Simulation summary

* bridgmanite (magnesium metasilicate), O-site vacancy (VO), defect on 8d at 0.2, 0.55, 0.7, under the growth conditions where it forms most easily: r2SCAN with HSE06 band edges defect formation energy at mid-gap 1.96 eV
* C<sub>10</sub>H<sub>8</sub>Dy<sub>2</sub>N<sub>4</sub>O<sub>14</sub>S (space group C2/c), O-site vacancy (VO), 8f position, fractional coordinates 0.24, 0.4, 0.68, with the compound's decomposition products as reservoirs: r2SCAN+rVV10 with HSE06 band edges (remark: further charges may be stable) defect formation energy at mid-gap 1.62 eV
* La<sub>4</sub>Si<sub>2</sub>O<sub>7</sub>Se<sub>3</sub> (space group I4<sub>1</sub>/amd), Mg-on-La substitution (MgLa), 16h site at (0, 0.01, 0.33), under the most favorable growth conditions for the defect: r2SCAN with HSE06 band edges defect formation energy at mid-gap 0.86 eV
* MoCu<sub>2</sub>Se<sub>4</sub> (space group P-42m), Br-on-Se substitution (BrSe), growth conditions most conducive to defect formation: r2SCAN+rVV10 with HSE06 band edges (remark: further charges may be stable) defect formation energy at mid-gap 1.45 eV
* 2H-tungsten diselenide (space group P6<sub>3</sub>/mmc), Cr at an interstitial site (Cr<sub>i</sub>), growth conditions most conducive to defect formation: r2SCAN+rVV10 with HSE06 band edges (remark: further charges may be stable) defect formation energy at mid-gap 2.65 eV
* BiAg<sub>3</sub>O<sub>3</sub> (space group I4<sub>1</sub>), Bi interstitial (Bi<sub>i</sub>), equilibrated with the crystal's decomposition phases: r2SCAN with HSE06 band edges (remark: further charges may be stable) defect formation energy at mid-gap 4.07 eV
* Mg<sub>4</sub>Bi<sub>2</sub>O<sub>9</sub> (space group P-3c1), Cl-on-O substitution (ClO), 12g, (x, y, z) = (0.03, 0.37, 0.92), μ<sub>i</sub> fixed by the compound's decomposition phases: r2SCAN with HSE06 band edges (remark: further charges may be stable) defect formation energy at mid-gap 2.36 eV
* ordered In<sub>0.25</sub>Ga<sub>0.75</sub>N (space group Cm), N-site vacancy (VN), 2a site at x = 0.43, y = 0, z = 0.74, in equilibrium with the competing phases the host would decompose into: r2SCAN with HSE06 band edges (remark: further charges may be stable) defect formation energy at mid-gap 0.68 eV
* AgCd2InSe4 (space group I-42m), Cd on In's site, in the growth that favours it most: r2SCAN+rVV10 with HSE06 band edges defect formation energy at mid-gap 0.60 eV
* SnAl<sub>4</sub>Se<sub>7</sub> (space group Pc), F-on-Se substitution (FSe), Wyckoff 2a (0.37, 0.42, 0.69), at the chemical potential limit that most favors the defect: r2SCAN+rVV10 with HSE06 band edges (remark: further charges may be stable) defect formation energy at mid-gap 1.39 eV
* C<sub>11</sub>H<sub>16</sub>Cl<sub>3</sub>N<sub>5</sub>Pd (space group P-1), S-on-Cl substitution (SCl), 2i site at (0.05, 0.89, 0.79), in equilibrium with the host's decomposition products: r2SCAN+rVV10 with HSE06 band edges defect formation energy at mid-gap 0.59 eV
* AgCu2NbSe4 (space group P-42m), F on Se's site, in the growth that favours it most: r2SCAN+rVV10 with HSE06 band edges defect formation energy at mid-gap 2.49 eV
* cubic antiperovskite BiSr<sub>3</sub>N, O-on-N substitution (ON), growth conditions most conducive to defect formation: r2SCAN+rVV10 with HSE06 band edges (remark: Its formation energy is below zero at every Fermi level, so either the crystal takes up this defect in bulk, or a competing phase that would limit it isn't listed) defect formation energy at mid-gap -0.67 eV
* Rb3Tl2I5 (space group C2/m), Tl vacancy, in the growth that favours it most: r2SCAN+rVV10 with HSE06 band edges (remark: further charges may be stable) defect formation energy at mid-gap 0.47 eV
* ZnCN<sub>2</sub> (zinc cyanamide) (space group I-42d), H at an interstitial site (H<sub>i</sub>), growth conditions most conducive to defect formation: r2SCAN with HSE06 band edges defect formation energy at mid-gap 1.73 eV
* In<sub>4</sub>HgP<sub>4</sub>S (space group R3m), Ni-on-In substitution (NiIn), Wyckoff 3a (0, 0, 0.4), at the chemical potential limit that most favors the defect: r2SCAN+rVV10 with HSE06 band edges defect formation energy at mid-gap 2.38 eV